Calculated properties

Calculations on As substituting for Ge (site 2 of 2) in Y8Ge5S in I-4 (1 in 10) with HSEsol (remark: doubtful: the cells may differ in a second way, such as a distortion that only some of them made, so their differences needn't come from the stated change) yield a N(E) within ~0.4 eV of EF of 0.592 states/eV per atom.
With PBEsol, we obtain for Gd-site Lu in cubic Laves phase GdNi2 (site fraction 1/8) a N(E) within ~0.4 eV of EF of 0.695 states/eV per atom, a spin polarization near the Fermi level of -2.18 %, a cell spin magnetic moment of 49.46 μB and a max. atomic spin moment ms of 6.989 μB.
Calculations on Cu substituting for Fe in V2MoFe in P4/mmm (1 in 8) with PBEsol yield a N(E) within ~0.4 eV of EF of 0.857 states/eV per atom.
Calculations on neutral antisite Yb on the Pt sublattice in half-Heusler YbPtSb (24 atoms/cell) with r²SCAN+rVV10 yield a N(E) within ~0.4 eV of EF of 5.182 states/eV per atom.
Calculations on TiNb2Ru3 in P4/mmm with PBEsol yield a N(E) within ~0.4 eV of EF of 0.895 states/eV per atom.
With r²SCAN, we obtain for a neutral Ca vacancy in Ca2Pt6Si3 in P31m (33-atom cell) a N(E) within ~0.4 eV of EF of 0.379 states/eV per atom.
With HISS, we obtain for LaTi7Ni4 in Imm2 (distant pair) a N(E) within ~0.4 eV of EF of 0.798 states/eV per atom.
Calculations on Ni3Co2Pt in Pm with r²SCAN+rVV10 yield a N(E) within ~0.4 eV of EF of 0.973 states/eV per atom, a spin polarization near the Fermi level of -69.80 % and a max. atomic spin moment ms of 2.051 μB.
With PBEsol, we obtain for Ag-site Mg (site 4 of 5) in Ag5CuAl4 in Pm (site fraction 1/20) a N(E) within ~0.4 eV of EF of 0.261 states/eV per atom.
Calculations on a neutral vacant Ta site in TaIrRhZn in I-4m2 (32 atoms/cell) with BEEF-vdW yield a N(E) within ~0.4 eV of EF of 0.403 states/eV per atom.
With HSE06, we obtain for Zr substituting for Ag in L12 Pt3Ag in Pm-3m (1 in 8) a N(E) within ~0.4 eV of EF of 0.644 states/eV per atom.
Calculations on Rh2Pt in I4/mmm with MS1 yield a N(E) within ~0.4 eV of EF of 1.373 states/eV per atom.
With rev-vdW-DF2, we obtain for Ru-site Ag (site 3 of 5) in Ru3Rh in P-6m2 (11.1% Ag doping) a N(E) within ~0.4 eV of EF of 0.977 states/eV per atom.
Calculations on Au substituting for Cu in Ti2CuH2 in I4/mmm (1 in 5) with optPBE-vdW yield a N(E) within ~0.4 eV of EF of 0.825 states/eV per atom.
With r²SCAN, we obtain for Cu-site Ag in CuO (copper(II) oxide) in P42/mmc (site fraction 1/16) a N(E) within ~0.4 eV of EF of 0.538 states/eV per atom.
With optPBE-vdW, we obtain for AuCuInSn3 in P3m1 a N(E) within ~0.4 eV of EF of 0.385 states/eV per atom.
Calculations on Zr-site Na in Zr2Ti2VN5 in R-3m (site fraction 1/8) with HSE06 (remark: doubtful: the cells may differ in a second way, such as a distortion that only some of them made, so their differences needn't come from the stated change) yield a N(E) within ~0.4 eV of EF of 0.291 states/eV per atom.
With LDA, we obtain for Au-site Pb in A15 Ti3Au (site fraction 1/8) a N(E) within ~0.4 eV of EF of 1.100 states/eV per atom.
Calculations on Pd3Sn2S2 in I213 with r²SCAN+D3(BJ) yield a N(E) within ~0.4 eV of EF of 0.329 states/eV per atom.
With r²SCAN, we obtain for BaCa2Al in P21/m a N(E) within ~0.4 eV of EF of 0.887 states/eV per atom.
With r²SCAN-L, we obtain for Cu2AgSn3Sb3 in R3 a N(E) within ~0.4 eV of EF of 0.445 states/eV per atom.
With BEEF-vdW, we obtain for Co-site Pd in CoPt6In in Pmmm (site fraction 1/4) a N(E) within ~0.4 eV of EF of 1.004 states/eV per atom, a spin polarization near the Fermi level of -5.74 %, a cell spin magnetic moment of 2.774 μB and a max. atomic spin moment ms of 2.102 μB.
Calculations on LaAuZnAs2 in P3m1 with AM05 yield a N(E) within ~0.4 eV of EF of 0.124 states/eV per atom.
With GAM, we obtain for In-site Mg in Hf3Ti2In3 in P63/mcm (8.33% Mg doping) a N(E) within ~0.4 eV of EF of 1.115 states/eV per atom.
Calculations on MgZrRuRh in P4mm with HSEsol yield a N(E) within ~0.4 eV of EF of 0.324 states/eV per atom.
Calculations on Ir-site Cu in RuIrNi2Al4 in R-3m (site fraction 1/4) with HSE06 yield a N(E) within ~0.4 eV of EF of 0.352 states/eV per atom.
Calculations on La8Ge3AsTe4 in R-3m with SOGGA yield a N(E) within ~0.4 eV of EF of 0.289 states/eV per atom.
With HSE06+D3(BJ), we obtain for neutral antisite S on the Hf sublattice (site 1 of 2) in Hf2TaS3Se3 in P3m1 (36 atoms/cell) a N(E) within ~0.4 eV of EF of 0.195 states/eV per atom.
Calculations on Ca4IrZn in C2/c with r²SCAN yield a N(E) within ~0.4 eV of EF of 0.561 states/eV per atom.
With LDA, we obtain for Cd substituting for Ag in Ag2Zn7 in P-31m (1 in 6) a N(E) within ~0.4 eV of EF of 0.311 states/eV per atom.
Calculations on Bi-site Sb in Cu2BiO4 in C2/c (site fraction 1/4) with r²SCAN yield a N(E) within ~0.4 eV of EF of 0.220 states/eV per atom, a spin polarization near the Fermi level of 41.28 %, a cell spin magnetic moment of 5.935 μB and a max. atomic spin moment ms of 0.599 μB.
With HSE12, we obtain for O-site B in La2Y2Ge2O in I4/mmm (site fraction 1/5) (remark: doubtful: the average over energy may be far from the value at the Fermi level itself, and can even change the other way) a N(E) within ~0.4 eV of EF of 0.500 states/eV per atom.